Calculated properties

[BEEF-vdW] VMo3S7Te in P3m1, at the lattice parameters of TaMo3S7Te: magnetic moment = 0.07 μ_B/atom
[r²SCAN] ordered Ta1.5Nb0.5O5 in P1, uniaxial strain ε = -1.5% along [100]: strain energy Es = 1.574 meV atom⁻¹, uniaxial tensile stress (negative in compression) = -2.541 GPa
[rVV10] ε-Ti2N in P4_2/mnm, +2.4% (100) biaxial strain: density of states within about 0.2 eV of the Fermi energy = 0.532 states/eV per atom, strain energy Es = 14.20 meV atom⁻¹, average in-plane stress (σxx + σyy)/2 (tensile > 0) = 7.543 GPa
[SevenNet-0+D3(BJ) (machine-learned potential)] C6H6AlIO2 in P-1, P = 2 GPa: average volume per atom = 10.3 Å3/atom
[r²SCAN] URhIn in P-62m, +1% (0001) biaxial strain: magnetic moment = 0.79 μ_B/atom
[r²SCAN] Y3Pd2Al7 in R-3m, uniaxial strain ε = -1% along [0001]: a = 5.499 Å, c = 25.70 Å, D_calc = 4.948 g/cm3, mean nearest-neighbor separation = 2.736 Å, distance from palladium to the closest atom in its first coordination shell = 2.559 Å, first-shell Pd bond distance (max.) = 2.610 Å
[rSCAN] Ca3SiO5 in I4/mcm (remark: doubtful: it includes the strain energy of another functional's geometry): heat of formation = -3.28 eV per atom [measured: Ca3SiO5 (phase not stated): formation enthalpy = -692.3 kcal/mol (298 K)]
[HSE] Ce2NOCl in P3m1, P3m1 order with 100% unlike pairs: magnetic moment = 0.40 μ_B/atom
[r²SCAN] NbRu2Al in P4/mmm, -1.5% (100) biaxial strain: c = 5.980 Å, D_calc = 9.335 g/cm3, mean nearest-neighbor separation = 2.640 Å, distance from aluminum to the closest atom in its first coordination shell = 2.630 Å, first-shell Al bond distance (max.) = 2.630 Å, lattice strain Δd/d0 of the (100) planes = 1.154 %
[r2SCAN+SOC] Sr2Ga2Bi in Cmmm, +1% (001) biaxial strain: density of states within about 0.2 eV of the Fermi energy = 0.507 states/eV per atom, strain energy Es = 0.884 meV atom⁻¹, average in-plane stress (σxx + σyy)/2 (tensile > 0) = 0.680 GPa
[PET-OMat-S (machine-learned potential)] Nb2MoGe2Si4 in C2, P = 6 GPa: average volume per atom = 14.5 Å3/atom
[GGA-PBEsol] UPt2In in I4/mmm: a = 4.760 Å, c = 6.753 Å, D_calc = 16.13 g/cm3, mean nearest-neighbor separation = 2.918 Å, distance from uranium to the closest atom in its first coordination shell = 2.918 Å, first-shell U bond distance (max.) = 2.918 Å
[r²SCAN] BaVCoP2 in I-4m2, at the lattice parameters of SrVCoP2: magnetic moment = 0.41 μ_B/atom
[GGA-PBEsol] AgCo5Al6 in Cmmm: density of states within about 0.4 eV of the Fermi energy = 0.500 states/eV per atom, spin polarisation in the vicinity of the Fermi level = 14.55 %, Voigt–Reuss–Hill shear modulus = 80.13 GPa, E_VRH = 208.1 GPa, highest spin magnetic moment among all atomic sites = 0.487 μ_B, isotropic Poisson ratio (VRH) = 0.298
[HSE12s] Co3Pd2Fe3 in P3m1, on the lattice of Co3Pd2Ge3: magnetic moment = 2.12 μ_B/atom
[HSE06+D3(BJ)] C17H13F3O5S in P-1, P = 2 GPa (remark: doubtful: the cell isn't fully relaxed): computed bandgap = 2.24 eV